First-principles data

HfVCSi in R3m, No. 160; SevenNet-l3i5 (machine-learned potential); single-crystal elastic constant C44 87.40 GPa; Poisson's ratio (Voigt–Reuss–Hill average) 0.334; longitudinal sound speed in the polycrystalline material 5.993 km s⁻¹; polycrystalline transverse sound velocity 2.990 km s⁻¹; Debye temperature from elastic wave velocities 419.8 K
BeAg2GeS4 in I-42m, No. 121; PET-MAD-S 1.6 (machine-learned potential); single-crystal elastic constant C44 29.81 GPa; Poisson's ratio (Voigt–Reuss–Hill average) 0.322; longitudinal sound speed in the polycrystalline material 4.757 km s⁻¹; polycrystalline transverse sound velocity 2.437 km s⁻¹; Debye temperature from elastic wave velocities 300.6 K
Li3PdGa2Al3 in P-62m, No. 189; PBEsol; single-crystal elastic constant C44 23.99 GPa; Poisson's ratio (Voigt–Reuss–Hill average) 0.276; longitudinal sound speed in the polycrystalline material 5.337 km s⁻¹; polycrystalline transverse sound velocity 2.970 km s⁻¹; Debye temperature from elastic wave velocities 398.0 K
rhombohedral double perovskite NiLa2MnO6; PBEsol; single-crystal elastic constant C44 72.29 GPa; maximum atom-resolved spin moment 2.646 Bohr magnetons; Poisson's ratio (Voigt–Reuss–Hill average) 0.352; longitudinal sound speed in the polycrystalline material 6.096 km s⁻¹; polycrystalline transverse sound velocity 2.915 km s⁻¹; Debye temperature from elastic wave velocities 435.5 K; vs observed: NiLa2MnO6 (double perovskite): ordered moment = 3 μB (ceramic, for Mn, neutron diffraction)
In4Ga3AlP8 in P-4m2, No. 115; PET-OMat-S (machine-learned potential); single-crystal elastic constant C44 48.73 GPa; Poisson's ratio (Voigt–Reuss–Hill average) 0.268; calculated Vickers hardness (empirical relation) 5.645 GPa; longitudinal sound speed in the polycrystalline material 5.324 km s⁻¹; polycrystalline transverse sound velocity 2.997 km s⁻¹; Debye temperature from elastic wave velocities 346.5 K
CdPt4PdSb in P4/mmm, No. 123; PET-MAD-S 1.6 (machine-learned potential); single-crystal elastic constant C44 59.37 GPa; Poisson's ratio (Voigt–Reuss–Hill average) 0.351; longitudinal sound speed in the polycrystalline material 3.928 km s⁻¹; polycrystalline transverse sound velocity 1.880 km s⁻¹; Debye temperature from elastic wave velocities 242.9 K
Mn3FePt4 in P4/mmm, No. 123; PET-OMat-S (machine-learned potential) (remark: not the ground state); single-crystal elastic constant C44 90.14 GPa; Poisson's ratio (Voigt–Reuss–Hill average) 0.304; longitudinal sound speed in the polycrystalline material 4.322 km s⁻¹; polycrystalline transverse sound velocity 2.295 km s⁻¹; Debye temperature from elastic wave velocities 311.8 K
Mg2RuIn in P6_3/mmc, No. 194; PET-OMAD-S (machine-learned potential); single-crystal elastic constant C44 28.37 GPa; Poisson's ratio (Voigt–Reuss–Hill average) 0.341; longitudinal sound speed in the polycrystalline material 4.596 km s⁻¹; polycrystalline transverse sound velocity 2.256 km s⁻¹; Debye temperature from elastic wave velocities 282.8 K
Hf3Zr3PdSb2 in P-62m, No. 189; PET-OMAD-S (machine-learned potential); single-crystal elastic constant C44 68.97 GPa; Poisson's ratio (Voigt–Reuss–Hill average) 0.290; longitudinal sound speed in the polycrystalline material 4.316 km s⁻¹; polycrystalline transverse sound velocity 2.348 km s⁻¹; Debye temperature from elastic wave velocities 282.8 K
Mo8Ni in I4/mmm, No. 139; SevenNet-0 (machine-learned potential); single-crystal elastic constant C44 26.43 GPa; Poisson's ratio (Voigt–Reuss–Hill average) 0.439; longitudinal sound speed in the polycrystalline material 5.379 km s⁻¹; polycrystalline transverse sound velocity 1.778 km s⁻¹; Debye temperature from elastic wave velocities 242.0 K
Cs2RbIrF6 in I4/m, No. 87; PET-OMat-S (machine-learned potential); single-crystal elastic constant C44 1.17 GPa; Poisson's ratio (Voigt–Reuss–Hill average) 0.406
TiTa2Si2 in P4/mbm, No. 127; MACE-MPA-0 (machine-learned potential); single-crystal elastic constant C44 171.5 GPa; Poisson's ratio (Voigt–Reuss–Hill average) 0.245; longitudinal sound speed in the polycrystalline material 6.015 km s⁻¹; polycrystalline transverse sound velocity 3.494 km s⁻¹; Debye temperature from elastic wave velocities 466.1 K